Task: estimate the r2SCAN result for ZrGe2 [Cmcm].
Answer: Tc with μ* = 0.10 0.11 K and Tc with μ* = 0.16 0.00 K

Task: estimate the r2SCAN result for 2H-SiC [P63mc, hexagonal] (remark: signs depend on the cell's orientation).
Answer: electronic contribution to the electro-optic coefficient r33 -0.29 pm/V, electronic contribution to the electro-optic coefficient r51 0.47 pm/V and electronic contribution to the electro-optic coefficient r13 0.50 pm/V